{"compound": "RhCo₄Ni", "space_group": "#156", "system": "external pressure of 4 GPa", "method": "PBEsol", "lattice parameter a [Å]": 2.503, "lattice parameter c [Å]": 12.05, "ρ_calc [g/cm^3]": 10.09, "avg. NN distance rNN [Å]": 2.435, "minimum distance from Rh to its nearest neighbors [Å]": 2.503, "maximum distance from Rh to its first-shell neighbors [Å]": 2.579}